Simulation summary

We ran r2SCAN+U on Cu<sub>3</sub>CdTi<sub>4</sub>O<sub>12</sub> (Im-3, #204) and found that its per-atom electron population of the occupied O(2p) states is 5.0 and its occupied O 2p band center relative to the valence band maximum is -2.84 eV.
When Fr<sub>2</sub>AuAsCl<sub>6</sub> (Fm-3m, #225) is calculated with r2SCAN+SOC, the valence-band spin-splitting energy is 0.00 meV, the VB spin-splitting coefficient α is 0.00 eV Å, the spin-orbit-induced spin splitting in the conduction band is 0.00 meV and the SOC-induced spin-splitting parameter α (conduction band) is 0.00 eV Å.